Computed values

At the LAK on r2SCAN geometries level, an O atom (bonded to 3 In and 1 Zn; 3.18 Å from the defect) at an O vacancy (charge 0; the missing O was bonded to 2 In and 2 Zn; nearest metals Zn at 1.4 Å, Zn at 1.5 Å, In at 2.4 Å, In at 2.6 Å and Zn at 3.6 Å) in amorphous In-Ga-Zn oxide (In:Ga:Zn = 3:1:1) (remark: such values missed their lab check; a learned potential made the glass) shows a ¹⁷O quadrupole coupling constant (C_Q) of -2.21 MHz.

According to HSE06 on r2SCAN geometries, an O atom (bonded to 2 Ga and 1 Zn; 3.46 Å from the defect) at interstitial H (charge -1; as H on metal; nearest metals Ga at 1.6 Å, Zn at 1.8 Å, Ga at 2.9 Å, Ga at 3.2 Å and Zn at 3.2 Å) in amorphous Ga-Zn-O with Ga:Zn = 2:1 (remark: such values missed their lab check; a learned potential made the glass; usually not the lowest form at this charge) has a ¹⁷O quadrupole coupling constant (C_Q) of 5.34 MHz.

At the r2SCAN level, an O atom (bonded to 4 Zn; 3.68 Å from the defect) at an O vacancy holding one H (charge -1; as H on metal; the missing O was bonded to 1 Ga and 3 Zn; nearest metals Zn at 1.8 Å, Zn at 1.9 Å, Ga at 2.3 Å, Zn at 2.4 Å and Zn at 3.3 Å) in amorphous Ga-Zn-O with Ga:Zn = 1:2 (remark: such values missed their lab check; a learned potential made the glass; metals trap two of the electrons, and in HSE06 such forms are almost never as stable as charge +1; includes a lasting rearrangement of the glass) shows a ¹⁷O quadrupole coupling constant (C_Q) of 2.67 MHz and an electric-field-gradient (EFG) asymmetry η of 0.63.

At the r2SCAN level, an O atom (bonded to 3 In; 3.08 Å from the defect) at an O vacancy (charge 0; the missing O was bonded to 2 In, 1 Ga and 1 Zn; nearest metals Zn at 1.7 Å, In at 2.1 Å, In at 2.1 Å, Ga at 2.5 Å and In at 3.3 Å) in a-InGaZnO (In:Ga:Zn = 1:2:1) (remark: such values missed their lab check; a learned potential made the glass) shows a ¹⁷O quadrupole coupling constant (C_Q) of 5.22 MHz and an electric-field-gradient (EFG) asymmetry η of 0.52.

According to r2SCAN, an O atom (bonded to 1 In and 2 Zn; 2.94 Å from the defect) at interstitial H (charge +1; as a hydroxyl; nearest metals Zn at 2.5 Å, Ga at 2.5 Å, Zn at 2.5 Å, In at 2.7 Å and In at 2.7 Å) in a-InGaZnO (In:Ga:Zn = 2:1:2) (remark: such values missed their lab check; a learned potential made the glass; includes a lasting rearrangement of the glass) has a ¹⁷O quadrupole coupling constant (C_Q) of -1.63 MHz and an electric-field-gradient (EFG) asymmetry η of 0.58.

According to r2SCAN, an O atom (bonded to 3 In and 1 Zn; 3.14 Å from the defect) at an O vacancy (charge 0; the missing O was bonded to 3 In; nearest metals In at 1.7 Å, In at 1.8 Å, In at 2.1 Å, In at 3.5 Å and In at 3.8 Å) in amorphous In-Zn-O with In:Zn = 5:1 (remark: such values missed their lab check; a learned potential made the glass; it may ionize in a larger cell) has a ¹⁷O quadrupole coupling constant (C_Q) of 1.47 MHz and an electric-field-gradient (EFG) asymmetry η of 0.30.

At the r2SCAN level, an O atom (of a hydroxyl; neighbours In at 2.13 Å (which has 5 O), In at 2.16 Å (6 O); H at 0.986 Å; 0.99 Å from the defect) at interstitial H (charge -1; as a hydroxyl; nearest metals In at 2.4 Å, In at 2.5 Å, In at 2.7 Å, In at 2.9 Å and Ga at 3.2 Å) in a-InGaZnO (In:Ga:Zn = 10:1:1) (remark: such values missed their lab check; a learned potential made the glass; it may ionize in a larger cell; metals trap two of the electrons, and in HSE06 such forms are almost never as stable as charge +1; includes a lasting rearrangement of the glass) shows a ¹⁷O quadrupole coupling constant (C_Q) of -4.18 MHz and an electric-field-gradient (EFG) asymmetry η of 0.65.

According to LAK on r2SCAN geometries, an O atom (bonded to 3 In and 1 Zn; 3.35 Å from the defect) at an O vacancy (charge +2; the missing O was bonded to 2 In and 1 Zn; nearest metals In at 2.4 Å, Zn at 2.6 Å, In at 2.8 Å, In at 3.0 Å and In at 3.1 Å) in amorphous In-Zn-O with In:Zn = 2:1 (remark: such values missed their lab check; a learned potential made the glass; the sign means little, as η is near 1) has a ¹⁷O quadrupole coupling constant (C_Q) of 3.38 MHz.

At the HSE06 on r2SCAN geometries level, an O atom (bonded to 2 In and 2 Ga; 3.74 Å from the defect) at an O vacancy (charge 0; the missing O was bonded to 3 In and 1 Ga; nearest metals Ga at 1.6 Å, In at 2.1 Å, In at 2.6 Å, In at 2.6 Å and Ga at 3.6 Å) in amorphous In-Ga-O with In:Ga = 1:1 (remark: such values missed their lab check; a learned potential made the glass) shows a ¹⁷O quadrupole coupling constant (C_Q) of 2.42 MHz.

According to HSE06 on r2SCAN geometries, an O atom (bonded to 1 In and 2 Ga; 3.72 Å from the defect) at interstitial H (charge -1; as a hydroxyl; nearest metals Ga at 2.5 Å, In at 2.7 Å, Ga at 2.8 Å, Ga at 3.0 Å and In at 3.1 Å) in amorphous In-Ga-O with In:Ga = 1:2 (remark: such values missed their lab check; a learned potential made the glass; metals trap two of the electrons, and in HSE06 such forms are almost never as stable as charge +1) has a ¹⁷O quadrupole coupling constant (C_Q) of 5.81 MHz.

According to HSE06 on r2SCAN geometries, an O atom (bonded to 2 In and 2 Zn; 3.68 Å from the defect) at interstitial H (charge -1; as a hydroxyl; nearest metals Zn at 2.5 Å, Zn at 2.6 Å, Zn at 2.6 Å, In at 2.7 Å and In at 2.7 Å) in amorphous In-Zn-O with In:Zn = 1:2 (remark: such values missed their lab check; a learned potential made the glass; it may ionize in a larger cell; metals trap two of the electrons, and in HSE06 such forms are almost never as stable as charge +1; includes a lasting rearrangement of the glass) has a ¹⁷O quadrupole coupling constant (C_Q) of -2.10 MHz.

According to HSE06 on r2SCAN geometries, an O atom (bonded to 2 Ga and 1 Zn; to 3 Ga and 1 Zn without the defect; 3.49 Å from the defect) at an O vacancy holding two H (charge +2; as one H on metal and a hydroxyl; the missing O was bonded to 3 Ga; nearest metals Ga at 1.9 Å, Ga at 2.0 Å, Ga at 2.1 Å, Zn at 3.0 Å and Ga at 3.1 Å) in amorphous Ga-Zn-O with Ga:Zn = 5:1 (remark: such values missed their lab check; a learned potential made the glass) has a ¹⁷O quadrupole coupling constant (C_Q) of 3.50 MHz.

At the r2SCAN level, an O atom (bonded to 3 In and 1 Ga; 3.24 Å from the defect) at an O vacancy (charge +2; the missing O was bonded to 2 In and 2 Ga; nearest metals In at 2.1 Å, Ga at 2.2 Å, In at 2.2 Å, Ga at 2.5 Å and Ga at 3.7 Å) in amorphous In-Ga-O with In:Ga = 2:1 (remark: such values missed their lab check; a learned potential made the glass) shows a ¹⁷O quadrupole coupling constant (C_Q) of 1.91 MHz and an electric-field-gradient (EFG) asymmetry η of 0.83.

At the HSE06 on r2SCAN geometries level, an O atom (bonded to 4 In; 3.42 Å from the defect) at an O vacancy holding one H (charge -1; as H on metal; the missing O was bonded to 3 In; nearest metals In at 1.7 Å, In at 1.9 Å, In at 2.2 Å, In at 3.3 Å and In at 3.7 Å) in a-In2O3 (remark: such values missed their lab check; a learned potential made the glass; the structure isn't a minimum in HSE06; it may ionize in a larger cell; metals trap two of the electrons, and in HSE06 such forms are almost never as stable as charge +1) shows a ¹⁷O quadrupole coupling constant (C_Q) of -1.30 MHz.

According to LAK on r2SCAN geometries, an O atom (bonded to 2 In and 2 Zn at 2.01 to 2.21 Å) in amorphous In-Zn-O with In:Zn = 1:5 (no defects, quench #4) (remark: such values missed their lab check; a learned potential made the glass) has a ¹⁷O quadrupole coupling constant (C_Q) of 2.27 MHz.

At the HSE06 on r2SCAN geometries level, an O atom (bonded to 3 In and 1 Zn; 3.11 Å from the defect) at an O vacancy with one H 3.5 Å away (charge -1; as H on metal; the missing O was bonded to 3 In and 1 Zn; the metals nearest to the vacant site are In at 1.9 Å, In at 2.2 Å, In at 2.2 Å, In at 2.4 Å and Zn at 2.9 Å) in a-InGaZnO (In:Ga:Zn = 4:2:3) (remark: such values missed their lab check; a learned potential made the glass; it may ionize in a larger cell; metals trap two of the electrons, and in HSE06 such forms are almost never as stable as charge +1) shows a ¹⁷O quadrupole coupling constant (C_Q) of 2.34 MHz.